Computed values

* ScPd3Sn [Cmcm, no. 63]: DFT-r2SCAN density ρ 9.47 g cm⁻³, energy above the convex hull of competing phases 4 meV per atom, cohesive energy per atom 4.71 eV/atom, D(E_F) 0.42 per eV per atom
* Ca10Si3O12(SO4)3F2 [P-6, no. 174]: DFT-r2SCAN density ρ 3.14 g cm⁻³, energy above the convex hull of competing phases 11 meV per atom, cohesive energy per atom 5.69 eV/atom [experimental value: Ca10Si3O12(SO4)3F2 (fluorellestadite, P63/m): density 3.106 g/cm³ (calculated from X-ray cell)]
* MgGa2SnN4 [Pmn21, no. 31]: DFT-r2SCAN density ρ 5.59 g cm⁻³, energy above the convex hull of competing phases 21 meV per atom, cohesive energy per atom 4.28 eV/atom
* 6H-BaFeO3: r2SCAN+U density ρ 6.24 g cm⁻³, energy above the convex hull of competing phases 21 meV per atom, D(E_F) 0.21 per eV per atom [experimental value: BaFeO3 (perovskite type): density 6.303 g/cm³ (X-ray cell volume)]
* Ba2Ti11O24 [P1, no. 1]: r2SCAN+U density ρ 4.35 g cm⁻³, energy above the convex hull of competing phases 28 meV per atom
* Cu2CoSiO5 [C2/m]: r2SCAN+U density ρ 4.75 g cm⁻³, energy above the convex hull of competing phases 37 meV per atom
* YMn2B6 [Immm, no. 71]: DFT-r2SCAN density ρ 5.33 g cm⁻³, energy above the convex hull of competing phases 5 meV per atom, cohesive energy per atom 5.86 eV/atom, D(E_F) 0.18 per eV per atom
* Fe2O(SO4)2 [C2/m]: r2SCAN+U density ρ 3.42 g cm⁻³, energy above the convex hull of competing phases 5 meV per atom
* Ti3Ir3Al2 [P4/mmm, no. 123]: DFT-r2SCAN density ρ 10.80 g cm⁻³, energy above the convex hull of competing phases 116 meV per atom, cohesive energy per atom 6.19 eV/atom, D(E_F) 0.45 per eV per atom
* HfZrSb [Pnma, no. 62]: DFT-r2SCAN density ρ 9.72 g cm⁻³, energy above the convex hull of competing phases 3 meV per atom, cohesive energy per atom 5.51 eV/atom, D(E_F) 0.75 per eV per atom
* CsMgAs [P4/nmm]: r2SCAN+rVV10 density ρ 4.25 g cm⁻³, energy above the convex hull of competing phases -153 meV per atom, cohesive energy per atom 2.74 eV/atom
* epsilon-cobalt monosilicide: DFT-r2SCAN density ρ 6.86 g cm⁻³, energy above the convex hull of competing phases -104 meV per atom, cohesive energy per atom 5.18 eV/atom, D(E_F) 0.14 per eV per atom [experimental value: density 6.6 g/cm³ (cubic)]
* LiLa12Co6 [Im-3]: DFT-r2SCAN density ρ 6.26 g cm⁻³, energy above the convex hull of competing phases 57 meV per atom, cohesive energy per atom 4.06 eV/atom, D(E_F) 0.90 per eV per atom
* GdCoGa2 [Cmcm, no. 63]: DFT-r2SCAN density ρ 8.49 g cm⁻³, energy above the convex hull of competing phases 87 meV per atom, cohesive energy per atom 4.08 eV/atom, D(E_F) 0.66 per eV per atom
* Ba2V2O7 (barium pyrovanadate) [P-1, no. 2]: r2SCAN+U density ρ 4.50 g cm⁻³, energy above the convex hull of competing phases -19 meV per atom
* Gd2W4O15 [P21/c]: r2SCAN+U density ρ 6.24 g cm⁻³, energy above the convex hull of competing phases 28 meV per atom
* Li3SrPd [P-1, no. 2]: DFT-r2SCAN density ρ 3.05 g cm⁻³, cohesive energy per atom 2.35 eV/atom, D(E_F) 0.397 per eV per atom
* Na2SnSe3 [P21/c, no. 14]: r2SCAN+rVV10 density ρ 4.07 g cm⁻³, energy above the convex hull of competing phases 28 meV per atom, cohesive energy per atom 3.23 eV/atom [experimental value: Na2SnSe3 (orthorhombic): density 3.86 g/cm³ (single crystal, calculated from X-ray cell)]
* CeScSb [I4/mmm, no. 139]: DFT-r2SCAN density ρ 6.00 g cm⁻³, cohesive energy per atom 4.50 eV/atom
* D019 Fe3Sn [P63/mmc, no. 194]: DFT-r2SCAN density ρ 8.39 g cm⁻³, energy above the convex hull of competing phases 64 meV per atom, cohesive energy per atom 4.25 eV/atom, D(E_F) 0.56 per eV per atom
* arsenopyrite-type RuSbTe: r2SCAN+rVV10 density ρ 8.80 g cm⁻³, energy above the convex hull of competing phases 16 meV per atom, cohesive energy per atom 4.37 eV/atom [experimental value: density 8.87 g/cm³ (arsenopyrite type, 298 K, X-ray density)]
* Ag2SnSeS2 [Cmc21]: r2SCAN+rVV10 density ρ 5.26 g cm⁻³, energy above the convex hull of competing phases 40 meV per atom, cohesive energy per atom 3.39 eV/atom
* AlSiCN [Pmc21, no. 26]: DFT-r2SCAN density ρ 3.24 g cm⁻³, energy above the convex hull of competing phases 34 meV per atom, cohesive energy per atom 6.10 eV/atom
* Pd3Se [Cmcm]: DFT-r2SCAN density ρ 9.93 g cm⁻³, energy above the convex hull of competing phases 20 meV per atom, cohesive energy per atom 3.90 eV/atom, D(E_F) 0.26 per eV per atom